Calculated properties

RPBE//rev-vdW-DF2 gives the reaction Si2H6* → SiH3SiH2* + H* on Si-terminated CoSi2(111) precovered with 2.7 Me-amd per nm² (1.49 nm² cell, Me-amd: N,N'-dimethylacetamidinate) (remark: the layer rearranges into a lower form than its reference; the layer rearranges into a higher form than its reference, and a lower one may exist; the layer has a lower arrangement that the search missed) a reverse activation barrier from the separately adsorbed products of 0.83 eV. transition-state theory on r2SCAN+rVV10 gives the etch step *Ga + *AsH2 + HBr(g) → *Ga-Br + AsH3(g) (HBr turning AsH2 into AsH3; once the site has reacted with 2 HBr) on bare (110) surface of GaAs (supercell cross-section 1.35 nm²) (remark: not checked against measurements; the barrier may be largely the molecule's release from another site) a log10 of the rate of crossing the barrier in s⁻¹ (from the gas at 1 Torr, per free site, 250 °C) of 4.5, a log10 of the rate of crossing the barrier in s⁻¹ (from the gas at 1 Torr, per free site, 600 °C) of 3.7, a log10 of the rate constant of crossing the barrier in s⁻¹ (from the adsorbed state, 25 °C) of 5.1, a log10 of the rate constant of crossing the barrier in s⁻¹ (from the adsorbed state, 250 °C) of 8.1 and a log10 of the rate constant of crossing the barrier in s⁻¹ (from the adsorbed state, 600 °C) of 9.8. optB88-vdW//rev-vdW-DF2 gives CCCHCCF2* → CCCHCCF* + F*, Al/Cu-terminated θ-CuAl2(101) (remark: not checked against measurements) a reaction energy (each species adsorbed separately) of -1.50 eV. r2SCAN predicts that interstitial Zn in amorphous Ta3N5 (net charge +2, mean of the cells) (remark: a learned potential made the glass) has a Bader charge of Zn (at the start of migration) of 1.21 e, a net spin moment (at the start of migration) of 0.0 μB, a distance from Zn to its nearest atom (at the start of migration) of 2.00 Å and a strain energy of the glass (at the start of migration) of 1.19 eV. r2SCAN gives O added to a Si dangling bond backed by two C and one N, near the interface between nitrided SiO2 and the (11-20) face of 4H-SiC (d = 0.7 Å into 4H-SiC from interface 2) (remark: one site in one model; the site was built around H, so may be tight; a lower structure may be missing; not checked against measurements) a passivation reaction energy (negative if exothermic) exchanging atoms with O2 molecules (Fermi level at mid-gap of 4H-SiC) of -3.15 eV and a passivation reaction energy (negative if exothermic) from H2O, releasing H2 (Fermi level at mid-gap of 4H-SiC) of -0.67 eV. PBEsol ΔSCF on r2SCAN+rVV10 geometries predicts that a surface W atom (bonded to 2 O and 10 W, and to Cl of the adsorbate; 1.1 Å below the adsorbate-free surface's top heavy atom) beside reacted MoO2Cl2 (split into ClMoO2 (on W) and Cl (on W)) on p(2×1)-O/W(110) (0.5 ML, threefold hollow) (coverage = 0.88/nm2) (remark: its lab check passed, but had no case like this; other products may be lower) has a core-level W 4f7/2 binding energy (from the Fermi level, calibrated to one measured line) of 31.90 eV and a core-level W 4f7/2 binding-energy shift (relative to the substrate's own line) of 0.50 eV. rev-vdW-DF2 gives MoO2I2* dissociation to MoO2I* + I* on C2H5/Mo(110) with 3.6 C2H5 species/nm² (cell cross-section 1.12 nm^2) (remark: this method missed its lab check on clean surfaces' barriers; the layer rearranges into a higher form than its reference, and a lower one may exist; no saddle, as the path falls straight to the products) an energy of the proposed path's top above the adsorbed reactant of 0.04 eV and an energy of the proposed path's top relative to the gas-phase reactant of -5.07 eV. r2SCAN gives an In atom (bonded to 5 O; to 6 O without the defect; 2.57 Å from the defect) at an O vacancy (charge +2; the missing O was bonded to 3 In and 1 Ga; nearest metals In at 2.4 Å, Ga at 2.5 Å, In at 2.5 Å, In at 2.6 Å and Ga at 3.3 Å) in amorphous indium gallium oxide with an atomic In:Ga ratio of 2:1 (remark: such values missed their lab check, which had only other elements; a learned potential made the glass; includes a lasting rearrangement of the glass; the sign means little, as η is near 1) a quadrupole coupling C_Q of ¹¹⁵In of 172 MHz and a field-gradient asymmetry η of 0.91. r2SCAN+rVV10 on rev-vdW-DF2 geometries predicts that an ordered monolayer of C6H6O (R-OH → RO* + ½ H2, R = phenyl) on Ni(111) (clean surface) (remark: not checked against measurements; a small difference, which magnifies errors; at one density or more, a ring has leant over, and binds through its carbons) has a reaction energy per added molecule (on going from 3.21 to 3.85 per nm², negative if favourable) of -3.0 eV and a reaction energy per added molecule (on going from 3.85 to 4.81 per nm², negative if favourable) of 0.1 eV. r2SCAN on HSE06 geometries predicts that the vacancy-H pair (v_In–H_i) in zinc-blende InP (charge -1, spin 1/2, about Cs symmetry, nucleus: H with 1 P at 1.42 Å, part of the defect, 3.41 Å from the atom with the most spin) has an isotropic ¹H hyperfine coupling a of 0.99 MHz, an axial ¹H hyperfine coupling b (A∥ = a + 2b) of 1.82 MHz and a net spin on the atom (in its Voronoi cell) of 0.011 electrons. r2SCAN+rVV10 gives 6L WSe2 (AbA/CaC/AbA/BcB/CaC/AbA) (stacking written from the bottom layer up, anion sites capitalized) (remark: not checked against measurements) an interlayer binding energy (per interface) of 21.92 meV/Å². r2SCAN gives interstitial O near the a-ZrO2/a-Al2O3 interface (host a-Al2O3, depth from interface 2: 5.1 Å, bonded neighbors: 2 O at q = +2, 3 Al at q = -2, Fermi level: VBM of a-ZrO2, reservoir: O2 molecules) (remark: one site in one model; the defect moves or rebonds away from this site; not checked against measurements) a formation energy (charge 0) of 0.94 eV and a formation energy (charge -1) of 2.23 eV. r2SCAN on r2SCAN+rVV10 geometries gives intact adsorbed EtOH on F-terminated monoclinic HfO2(001) (7.6 bridging F/nm²) (coverage = 0.95/nm2) (remark: one of several forms of this termination; the surface is metastable, as it has a lower form) a shift of the vacuum level by the adsorbate (relative to the adsorbate-free surface) of -0.75 eV. PBEsol on r2SCAN geometries predicts that the model's 3 O atoms bonded to two Al in the amorphous Al2O3 in a stack of amorphous Al2O3 between Pt(111) electrodes (remark: atoms' shifts narrowly missed their lab check; one small model of the interface; the shift's zero is unsure by a few tenths of an eV) has a mean initial-state O 1s binding-energy shift (relative to the mean line 3 to 5.5 Å from the metal in the amorphous Al2O3) of -0.98 eV, a lowest initial-state O 1s binding-energy shift (relative to the mean line 3 to 5.5 Å from the metal in the amorphous Al2O3) of -1.03 eV and a highest initial-state O 1s binding-energy shift (relative to the mean line 3 to 5.5 Å from the metal in the amorphous Al2O3) of -0.91 eV. r2SCAN gives a vacancy of Se in zinc-blende ZnSe [F-43m] (net spin 0 μB at charge +2 and 1 μB at charge +1) (remark: one charge is never the lowest (negative U); this method missed its lab check) a transition level above valence band (+2/+1) of 1.51 eV and a transition level below conduction band (+2/+1) of 0.37 eV. LAK on r2SCAN geometries gives an In atom (bonded to 6 O; 3.32 Å from the defect) at interstitial H (charge +1; as a hydroxyl; nearest metals In at 2.6 Å, Ga at 2.7 Å, In at 2.7 Å, In at 3.3 Å and In at 3.4 Å) in amorphous In-Ga-Zn-O (In:Ga:Zn = 10:1:1) (remark: such values missed their lab check, which had only other elements; a learned potential made the glass; includes a lasting rearrangement of the glass; the sign means little, as η is near 1) a quadrupole coupling C_Q of ¹¹⁵In of -203 MHz. rev-vdW-DF2 gives cyclo[CCCHCHCHCH] adsorbed on Si-terminated tetragonal WSi2(112) precovered with 14.5 Si per nm² (cell cross-section 1.24 nm^2) (remark: the surface itself rearranges; an adsorbed state may be short-lived; the search may have missed a lower arrangement of the layer) a net Bader charge on the adsorbate of -1.33 e, a work function change on adsorption of -0.43 eV and a highest harmonic wavenumber of the adsorbate of 3097 cm-1. LAK on r2SCAN geometries gives an O atom (bonded to 2 In, 1 Ga and 1 Zn; 2.84 Å from the defect) at an O vacancy holding two H (charge 0; as two H on metals; the missing O was bonded to 3 In and 1 Zn; nearest metals In at 2.0 Å, Zn at 2.1 Å, In at 2.2 Å, In at 2.3 Å and Zn at 3.6 Å) in amorphous In-Ga-Zn oxide (In:Ga:Zn = 2:1:2) (remark: such values missed their lab check; a learned potential made the glass) a quadrupole coupling C_Q of ¹⁷O of -3.44 MHz. PBEsol on HSE06 geometries predicts that the Te-vacancy pair (Te_P–v_Ga) in zinc-blende GaP (charge +1, spin 3/2, about C3v symmetry, nucleus: P with 4 Ga at 2.36 Å, 3.79 Å from the atom with the most spin, mean of 6 alike) (remark: the ground state is unsure; not a gapped ground state in this method; the isotropic part lacks core polarization; in a test radical the isotropic part was over 25% off the all-electron value) has an isotropic ³¹P hyperfine coupling a of 9.26 MHz and an axial ³¹P hyperfine coupling b (A∥ = a + 2b) of 6.53 MHz. r2SCAN predicts that Sb at the (10-12)[1-210] symmetric tilt grain boundary in hcp Ru (most stable site, one solute atom per 0.69 nm²) has a shortest Sb-Ru distance from the solute of 2.63 Å, a Bader charge of the Sb solute of 0.39 e and a Voronoi volume of the Sb solute of 15.9 Å³. PBE0-D3(BJ)/SMD//B3LYP-D4 gives the wet-etch step in which aqueous HF2⁻ breaks the Hf-O bond of the HfO2 cluster model Hf(OH)F2-OHf(OH)3 (3 additional explicit H₂O, etchant at 1 mol L⁻¹, path starting with binding of the new group at the metal center) (remark: this method missed its lab check; the change with temperature is unreliable; the metal has fewer neighbors than in many solids, so may react far more easily than its film; the metal may hold too few waters; ωB97M-V's barriers on metals are below measured ones; forms with a further bridge, which can be much lower, were left out) a log10 of the Eyring rate per bond in s⁻¹ (80 °C, 1 mol/L of etchant) of 3.5. r2SCAN with semicore states predicts that an O atom (bonded to 3 Ga at 1.88 to 1.95 Å) in amorphous Ga2O3 (defect-free, quenched sample 6) (remark: such values missed their lab check; a learned potential made the glass) has a quadrupole coupling C_Q of ¹⁷O of 5.64 MHz. LDA gives polar orthorhombic (Pca21) Hf0.5Zr0.5O2 with Si on 3.12% of the cation sites and Ce on 3.12% of the cation sites (stress-free, one quasi-random Hf15Zr15SiCeO64 cell, single domain, axis 1 the long one and 3 along the polarization as counted from fluorite) (remark: not checked against measurements) an elastic constant C11 of 401 GPa, an elastic constant C22 of 389 GPa, an elastic constant C33 of 367 GPa, an elastic constant C23 of 136 GPa, an elastic constant C13 of 130 GPa and an elastic constant C12 of 165 GPa. PBEsol gives the band of the Si-N stretch of NH2 bonded to Si (mixed with the motion of the slab's own bonds; 2 modes per cell) at the reacting site after the step N-H* + RuCp2 → N-Ru(C5H5)* + CpH on (0001) face of beta-Si3N4 carrying 6.0 NH2 sites and 6.0 NH sites per nm² (supercell cross-section 1.5 nm²) (remark: such values missed their lab check in r2SCAN+rVV10; the product may have lower forms) a harmonic wavenumber (intensity-weighted mean) of 854 cm-1.